rhombohedral FeBiO3 in R3c, lead incorporated on the bismuth sublattice, sublattice concentration 1/6 by GGA-PBEsol -> M_tot per cell 1.003 μ_B, maximum local spin moment 3.591 μ_B
face-centered cubic Au, neutral interstitial hydrogen, 27-atom supercell, referenced to the pure elements by PET-OMat-S (machine-learned potential) -> defect formation energy 0.7 eV
ordered AlAs0.75P0.25 in P-43m by DFT-LDA -> electron effective mass m* 0.30 m₀
InAuSe2(11-20) surface in R3m, film thickness 6.5 Å by GGA-PBE (remark: doubtful: it includes the strain energy of another functional's geometry) -> surface energy per unit area 0.2 J m⁻²
GeSn3Si2N8 in C2, neutral silicon-on-tin antisite defect (site 2 of 2), supercell size: 28 atoms by GGA-PBEsol -> mean outward displacement of first-shell atoms from the defect site -0.256 Å, displacement d_max of the most displaced host atom 0.344 Å
Zn2Ca2S3Se(11-20) surface in P3m1, film thickness 10.4 Å by GGA-PBE -> surface energy per unit area 0.3 J m⁻²
beta-Cu2P2O7(110) surface in C2/m, film thickness 10.4 Å by GGA-PBE (remark: doubtful) -> E_vac − E_F 6.5 eV
Ru2LaSi2 in I4/mmm, platinum incorporated on the ruthenium sublattice, sublattice concentration 1/10 by GGA-PBE -> DOS within ~0.4 eV of E_F 0.468 states/eV per atom
wurtzite AlN in P63mc, As substituting for N, 1 in 18 by GGA-PBEsol -> a-axis lattice constant 3.162 Å, unit-cell edge length c 5.073 Å, average distance from the impurity site to the 4 nearest atoms 2.259 Å, atomic volume change ΔΩ/Ω_0 4.774 %
cubic GaAs(110) surface, film thickness 8.0 Å by PBEsol+D3(BJ) -> ionization potential (IP) 4.9 eV [experimental value: ionisation energy = 5.5 eV (zinc blende, single crystal, (110) face, cleaved in UHV)]
Ca2BaF6(010) surface in Immm, film thickness 11.7 Å by PBE+D3 -> ionization potential (IP) 7.0 eV
Cd3Zn2Se4Te in Cm, (010) surface, 4.3 Å film by PBE+D3 -> electron affinity χ 3.3 eV